DFT results

DFT (r2SCAN) gives substitutional Cl on Ni sites at the (111) twin boundary of MnP-type NiSi (one Ni atom replaced by solute per 1.14 nm² of GB, 1.1 Å from the boundary plane) (remark: not checked against measurements) a segregation energy relative to a substitutional site in bulk NiSi (negative = favorable segregation) of -1.75 eV.